First-principles data

Calculations on the step in which adsorbed CH3C(C)CH and adsorbed O react to give adsorbed CH3C(C)C and adsorbed OH on Ru(0001) with RPBE//rev-vdW-DF2 yield an activation barrier from the separately adsorbed reactants of 1.76 eV. Calculations on *Si2H6 + *Cl → *SiH3SiH2 + *HCl on MoSi2(10-11) (hexagonal, Si-terminated) with rev-vdW-DF2 (remark: this method missed its lab check) yield an activation barrier from the separately adsorbed reactants of 1.72 eV. With r2SCAN+rVV10//rev-vdW-DF2, we obtain for the step in which adsorbed CH3OH and adsorbed I react to give adsorbed CH3O and adsorbed HI on Mo(321) (remark: the same calculation in rev-vdW-DF2 missed its lab check) an activation barrier from the separately adsorbed reactants of 1.04 eV. Calculations on the reaction RuH* + H* → Ru* + H2* on Ru/Si-terminated CsCl-type RuSi(110) with rev-vdW-DF2 (remark: this method missed its lab check; a lower path, on which other bonds change too, may exist) yield an activation barrier from the separately adsorbed reactants of 1.36 eV. With rev-vdW-DF2, we obtain for ZnF* + H* → Zn* + HF* on the W(110) surface (remark: this method missed its lab check; the saddle is only one stage's, and another may be higher; DFT didn't follow the whole path) an activation barrier from the separately adsorbed reactants of 1.47 eV. With r2SCAN+rVV10//rev-vdW-DF2, we obtain for the surface reaction Me-amd(ads) + N2H4(ads) → HMe-amd(ads) + NH2NH(ads) on Cu(111) (HMe-amd: N,N'-dimethylacetamidine, Me-amd: N,N'-dimethylacetamidinate) (remark: the same calculation in rev-vdW-DF2 missed its lab check) an activation barrier from the separately adsorbed reactants of 0.45 eV. Calculations on the Rh(111) surface reaction step Al(CH3)3(s) + RhCl(CO)2(s) → Al(CH3)3Cl(s) + Rh(CO)2(s), with (s) denoting an adsorbed surface species with RPBE//rev-vdW-DF2 (remark: only an estimate, as no saddle converged) yield an activation barrier from the separately adsorbed reactants of 0.95 eV. Calculations on the surface reaction H2* + F* → HF* + H* on the Si-terminated tetragonal WSi2(112) surface with optB88-vdW//rev-vdW-DF2 (remark: the same calculation in rev-vdW-DF2 missed its lab check) yield an activation barrier from the separately adsorbed reactants of 1.78 eV. Calculations on the ε-TaN(10-11) surface reaction N2H4(ad) + F(ad) → NH2NH(ad) + HF(ad) (N termination) with optB88-vdW//rev-vdW-DF2 (remark: the same calculation in rev-vdW-DF2 missed its lab check; a reactant or product has no intact minimum) yield an activation barrier from the separately adsorbed reactants of 1.85 eV. Calculations on the surface reaction Al(CH3)3Cl(ads) + Rh(CO)2(ads) → Al(CH3)2Cl(ads) + Rh(CH3)(CO)2(ads) on Al/Rh-terminated RhAl(110) with rev-vdW-DF2 (remark: this method missed its lab check; a pose with a barely broken bond is lower) yield an activation barrier from the separately adsorbed reactants of 0.71 eV. Calculations on the formation of Ir(CH3C(O)CC(CH3)O)(acac)2* + OH* from Ir(acac)3* + O* over Ir(111) (acac: acetylacetonate) with RPBE//rev-vdW-DF2 (remark: the barrier may be far too high, as the path may not begin at the reactant's lowest pose) yield an activation barrier from the separately adsorbed reactants of 1.17 eV. With RPBE//rev-vdW-DF2, we obtain for *Ta(CH3)3Cl + *AlH(CH3)2Cl → *Ta(CH3)4Cl + *AlH(CH3)Cl on Al-terminated Al3Ta(110) (remark: close to its periodic image, so may depend on the cell's size) an activation barrier from the separately adsorbed reactants of 2.38 eV. With r2SCAN+rVV10//rev-vdW-DF2, we obtain for the RuCl4* + Al* -> RuCl3* + AlCl* step on the Al-terminated RuAl(100) slab (remark: the same calculation in rev-vdW-DF2 missed its lab check; the saddle is only one stage's, and another may be higher; DFT didn't follow the whole path) an activation barrier from the separately adsorbed reactants of 0.53 eV. With r2SCAN+rVV10//rev-vdW-DF2, we obtain for the reaction H2O* + O* → 2 OH* on Ni/Si-terminated NiSi(010) (axes b < a < c) (remark: the same calculation in rev-vdW-DF2 missed its lab check) an activation barrier from the separately adsorbed reactants of 0.21 eV. Calculations on CH_ads + O_ads → OH_ads + C_ads on the (111) surface of platinum with RPBE//rev-vdW-DF2 yield an activation barrier from the separately adsorbed reactants of 1.99 eV. Calculations on Ti(NH2)F3* + H* -> Ti(NH2)F2* + HF* on N/Ti-terminated TiN (100) with r2SCAN+rVV10//rev-vdW-DF2 (remark: the same calculation in rev-vdW-DF2 missed its lab check; freeing the products takes more than this barrier; a reactant or product has no intact minimum) yield an activation barrier from the separately adsorbed reactants of 2.62 eV. With RPBE//rev-vdW-DF2, we obtain for the reaction Al(C2H5)3I* + TiI3* → Al(C2H5)2I* + Ti(C2H5)I3* on Al-terminated Al3Ti(110) (remark: the barrier may be too low, as DFT didn't follow the whole path) an activation barrier from the separately adsorbed reactants of 0.88 eV. Calculations on the reaction NiCp2* + O* → Ni(cyclo[CCHCHCHCH])(Cp)* + OH* on Ni(111) with rev-vdW-DF2 (remark: this method missed its lab check) yield an activation barrier from the separately adsorbed reactants of 1.12 eV. Calculations on the reaction SiI* + H* → HI* + Si* on Si-terminated ZrSi2(021) (axes c < a < b) with r2SCAN+rVV10//rev-vdW-DF2 (remark: the same calculation in rev-vdW-DF2 missed its lab check; a lower path, on which other bonds change too, may exist; only an estimate, as no saddle converged) yield an activation barrier from the separately adsorbed reactants of 1.79 eV. Calculations on the formation of Al(CH3CH(CH2)CH3)3Cl* and Ti(CH3)Cl2* from Al(CH3CH(CH2)CH3)3* and Ti(CH3)Cl3* on the Al termination of γ-TiAl(110) with RPBE//rev-vdW-DF2 (remark: the saddle is only one stage's, and another may be higher; DFT didn't follow the whole path) yield an activation barrier from the separately adsorbed reactants of 0.20 eV. Calculations on the reaction iPr-amd* + O* → CH3CH(CH2)NC(CH3)NCH(CH3)CH3* + OH* on Co(0001) (iPr-amd: N,N'-diisopropylacetamidinate) with optB88-vdW//rev-vdW-DF2 (remark: the same calculation in rev-vdW-DF2 missed its lab check) yield an activation barrier from the separately adsorbed reactants of 1.61 eV. Calculations on the surface reaction SiCl* + H* → HCl* + Si* on the Si-terminated Mo3Si(110) surface with RPBE//rev-vdW-DF2 (remark: only an estimate, as no saddle converged) yield an activation barrier from the separately adsorbed reactants of 1.30 eV. With r2SCAN+rVV10//rev-vdW-DF2, we obtain for the reaction TiCl4* + Si* → TiCl3* + SiCl* on Si-terminated C54-TiSi2(111) precovered with 8.8 Si per nm² (1.36 nm² cell) (remark: the same calculation in rev-vdW-DF2 missed its lab check on clean surfaces' barriers; the barrier may be too low, as DFT didn't follow the whole path; DFT didn't follow the whole path) an activation barrier from the separately adsorbed reactants of 0.10 eV. With optB88-vdW//rev-vdW-DF2, we obtain for HBr(ads) + O(ads) → OH(ads) + Br(ads) on Si-terminated Mo5Si3(110) (remark: the same calculation in rev-vdW-DF2 missed its lab check) an activation barrier from the separately adsorbed reactants of 0.06 eV.